{"compound": "Si(001)-(2×1):H surface (termination intact outside the sites involved)", "system": "band of the symmetric Si-Cl stretch of Cl bonded to Si (mixed with the symmetric Ge-Si stretch of Si bonded to two Cl and two Ge; one mode per cell) at the reacting site after the step SiCl2(g) → SiCl2* (at the two atoms of one dimer (bare Ge and bare Ge)), lateral cell size 2.4 nm²", "method": "rev-vdW-DF2", "remark": "the product may have lower forms", "ω_harm [1/cm]": 531}
{"compound": "amorphous SiO₂ surface carrying 4.1 × 10¹⁴ OH/cm²", "system": "band of the O-H stretch of hydrogen-bonded OH bonded to Si (the highest in wavenumber of 3 such; one mode per cell) at the reacting site after the step O-H* + SiMe3(NMe2) → O-SiMe2(NMe2)* + CH4, lateral cell size 1.5 nm²", "method": "r2SCAN+rVV10", "remark": "such values missed their lab check in r2SCAN+rVV10; one small patch, and a learned potential made the glass; noisy force constants; the product may have lower forms", "ω_harm [1/cm]": 3421, "harmonic frequency of the deuterated isotopologue (D replacing H) [1/cm]": 2491}